Computed values

Q: What does HSE06 hybrid DFT give for Ni substituting for Si (Ni_Si) in La4Si2Sb (I-42d, #122) (1 out of 8)?
A: The ΔE_sub is 1.62 eV.

Q: What does DFT (PBEsol) give for Ga substituting for Pt (next to 8 Ni and 4 Pt) in Co2Pt5Ni5 (C2/m) (1 in 15)?
A: The ΔE_sub is -1.30 eV.

Task: estimate the rVV10 result for W substituting for Mo (site 1 of 2) in ZrTaMo2S8 (Pmm2) (1 in 4).
Answer: ΔE_sub 0.16 eV

Q: What does r2SCAN meta-GGA give for Au substituting for Cu (Au_Cu) in calcium copper iridium oxide CaCu3Ir4O12 (Im-3, #204) (1 out of 6)?
A: The ΔE_sub is 1.64 eV.

Task: estimate the r2SCAN+SOC result for Pb substituting for In (4-fold site) in In2Ga2N3As (R3m) (1 in 8) (remark: doubtful: it includes the strain energy of another functional's geometry).
Answer: ΔE_sub 2.40 eV

Task: estimate the SevenNet-0 (machine-learned potential) result for Cd substituting for Sb (Cd_Sb) (site 1 of 2) in GST124 (R3m, #160) (1 out of 8) (remark: doubtful: it includes the strain energy of another functional's geometry).
Answer: ΔE_sub -0.37 eV

Q: What does vdW-DF give for Ag substituting for Ir (Ag_Ir) in barium iridium nickel silicide BaIrNiSi2 (I-4m2, #119) (1 out of 5) (remark: doubtful: it includes the strain energy of another functional's geometry)?
A: The ΔE_sub is 1.95 eV.

Task: estimate the TM result for Cd substituting for Al in ScPtGaAl (Cmc21) (1 in 8) (remark: doubtful: it includes the strain energy of another functional's geometry).
Answer: ΔE_sub 1.19 eV

Q: What does r2SCAN+rVV10 give for Sb substituting for Se (Sb_Se) (site 2 of 5) in Cd4Zn2Se5Te (P3m1, #156) (1 out of 15)?
A: The ΔE_sub is 2.39 eV.

Task: estimate the r2SCAN meta-GGA result for S substituting for Te (S_Te) (site 2 of 3) in ordered ZnSe0.5Te0.5 (Cm, #8) (1 out of 9).
Answer: ΔE_sub -0.67 eV

Task: estimate the SevenNet-l3i5 (machine-learned potential) result for P substituting for O (P_O) (site 1 of 2) in magnesium scandium niobium oxide Mg2ScNbO6 (R3, #146) (1 out of 24).
Answer: ΔE_sub 6.71 eV

Task: estimate the SevenNet-l3i5 (machine-learned potential) result for a substitutional Ag impurity (Ag_Ge) (site 1 of 2) in ST12 germanium (1 out of 48).
Answer: ΔE_sub 0.82 eV

Task: estimate the r2SCAN meta-GGA result for Ni substituting for Co (Ni_Co) in Y4CoCu3 intermetallic (Pmm2, #25) (1 out of 4).
Answer: ΔE_sub -0.88 eV

Q: What does r2SCAN+D3(BJ) give for Mn substituting for vanadium (Mn_V) in ordered VCl1.5Br1.5 (P-62m, #189) (1 out of 6)?
A: The ΔE_sub is 1.01 eV.

Task: estimate the SevenNet-0 (machine-learned potential) result for S substituting for P in PdWP2 (P63/mmc) (1 in 16).
Answer: ΔE_sub -0.11 eV

Task: estimate the HSE06 hybrid DFT result for Sc substituting for Zr in ZrNbCo4 (F-43m) (1 in 4) (remark: doubtful: it includes the strain energy of another functional's geometry).
Answer: ΔE_sub -0.03 eV

Task: estimate the DFT (PBEsol) result for Al substituting for Ga (Al_Ga) (8-fold site) in Y2Pt4NiGa3 intermetallic (C222, #21) (1 out of 9).
Answer: ΔE_sub -0.37 eV

Task: estimate the DFT-LDA result for Pb substituting for In in In2GaP2Sb (I-4m2) (1 in 10) (remark: doubtful: it includes the strain energy of another functional's geometry).
Answer: ΔE_sub 1.28 eV

Task: estimate the HSE06 hybrid DFT result for Cr substituting for Ge (Cr_Ge) in palladium nickel germanide PdNiGe (P4/nmm, #129) (1 out of 8) (remark: doubtful: it includes the strain energy of another functional's geometry).
Answer: ΔE_sub 2.38 eV

Q: What does HSE06 hybrid DFT give for Ti substituting for Zn (Ti_Zn) in zinc molybdate (P2/c, #13) (1 out of 4)?
A: The ΔE_sub is -3.58 eV.

Task: estimate the DFT (PBEsol) result for Cl substituting for N (Cl_N) in tetracobalt nitride (Pm-3m, #221) (1 out of 8) (remark: doubtful: a label or description may not fit the structure that was computed).
Answer: ΔE_sub 2.33 eV

Task: estimate the PET-OMat-S (machine-learned potential) result for Mg substituting for Ag (Mg_Ag) (site 3 of 3) in Ag5Cu2 intermetallic (I4/mmm, #139) (1 out of 25).
Answer: ΔE_sub -0.73 eV

Task: estimate the r2SCAN meta-GGA result for Nb substituting for Ti (12-fold site) in Ti2As (P31m) (1 in 18).
Answer: ΔE_sub 0.83 eV

Q: What does MS-PBEl give for Sn substituting for Mg (Sn_Mg) (next to 4 Mg and 4 Zr) in Mg2ZrRh intermetallic (F-43m, #216) (1 out of 16) (remark: doubtful: it includes the strain energy of another functional's geometry)?
A: The ΔE_sub is -1.11 eV.